Simulation summary

r2SCAN predicts that YMn2Si3 (space group Cmcm) has an Y 4d partial density of states at the Fermi level per eV per Y atom of 0.30, a Mn 3d partial density of states at the Fermi level per eV per Mn atom of 0.57 and a Si 3p partial density of states at the Fermi level per eV per Si atom of 0.096. HSE06 predicts that Na<sub>2</sub>NiMn<sub>2</sub>O<sub>6</sub> (space group C2/m) has a calculated bandgap energy of 3.0 eV. r2SCAN+rVV10 gives SrSn<sub>2</sub>Se<sub>3</sub> (space group Immm) a bandgap pressure coefficient α<sub>P</sub> of -59.4 meV/GPa, a calculated volume deformation potential of the band gap a<sub>V</sub> of 3.10 eV, a calculated volume deformation potential of the minimum direct band gap of 2.78 eV and a bulk modulus (K) of 52.1 GPa. r2SCAN gives WFePt<sub>4</sub> (space group P4/mmm) a mean atoms-in-molecules (AIM) charge on W of 1.04 e, a mean atoms-in-molecules (AIM) charge on Fe of 0.87 e and a mean atoms-in-molecules (AIM) charge on Pt of -0.48 e. r2SCAN+rVV10 gives Ca<sub>2</sub>Bi<sub>10</sub>O<sub>17</sub> (space group Cm) an E(VB) − E(VB−1) of 0.00 eV. r2SCAN predicts that W5RuPt4 (space group P4/mmm) has a ħω_p of 5.34 eV, an rms electron group velocity at E<sub>F</sub> of 5.41 ×10⁵ m/s, a ρ·λ of 11.0 ×10⁻¹⁶ Ω m², a lowest free-carrier plasma energy of 2.98 eV, a maximum plasma frequency of 6.19 eV and a product of resistivity and electron mean free path along the most favourable axis of 8.01 ×10⁻¹⁶ Ω m². r2SCAN gives Rh<sub>2</sub>CuZn<sub>8</sub> (space group Immm) a zz component of the Rh electric-field-gradient tensor in its principal axis system of -3.93 ×10²¹ V/m², a Rh-site field-gradient asymmetry parameter of 0.86, a zz component of the Cu electric-field-gradient tensor in its principal axis system of -3.51 ×10²¹ V/m², a Cu-site field-gradient asymmetry parameter of 0.48, a size of the Cu NMR quadrupolar coupling C<sub>Q</sub> of 18.7 MHz and a Cu NQR frequency ν<sub>NQR</sub> (highest line) of 9.69 MHz. r2SCAN gives Sr<sub>2</sub>ScPt<sub>4</sub>Ge<sub>3</sub> (space group P-4m2) a B<sub>0</sub> of 107 GPa. r2SCAN+rVV10 predicts that CsEr<sub>3</sub>Se<sub>5</sub> (space group Pnma) has a cell volume per atom of 30 Å³/atom. r2SCAN predicts that AcSeF (space group P6<sub>3</sub>/mmc) has an E(VB) − E(VB−1) of 0.00 eV. r2SCAN+rVV10 gives Ca<sub>2</sub>Al(OH)<sub>6</sub>I·2H<sub>2</sub>O (space group P1) an effective hole mass along a direction 3° from the a axis of 4.1 mₑ, a m<sub>h</sub>* (14° from b*) of 14 mₑ and a m<sub>h</sub> at 5° to the (001) plane normal of 37 mₑ. r2SCAN predicts that La<sub>2</sub>ScTiS<sub>6</sub> (space group P2<sub>1</sub>/c) has an electron density-of-states effective mass of 5.9 mₑ, an effective density of states in the conduction band at room temperature of 3.6e+20 cm⁻³, an E(next same-spin CB) − E(lowest CB) of 0.01 eV, a valence-band hole effective mass of 10 mₑ, a hole density-of-states effective mass of 12 mₑ and a N<sub>v</sub> at room temperature of 1.1e+21 cm⁻³. r2SCAN gives TiMo (space group Amm2) a shortest Ti–Mo bond length of 2.66 Å, a d<sub>NN</sub>(Mo–Mo) of 2.72 Å and a d<sub>NN</sub>(Ti–Ti) of 2.75 Å. r2SCAN gives Li<sub>2</sub>LaAlO<sub>4</sub> (space group I-42m) a hole effective mass in the ab plane of 2.5 mₑ and a c-axis hole mass m<sub>h</sub>,c of 2.1 mₑ. r2SCAN predicts that Fe2MnSi (space group Fm-3m) has a CIELAB lightness of 76, a redness (a*) of 2, a CIELAB b* (+ yellow, − blue) of -4 and a CIELAB chroma C* of 4. r2SCAN predicts that Sr3Mg2Sn9 (space group Immm) has a total DOS at the Fermi energy calculated with SOC of 0.41 per eV per atom.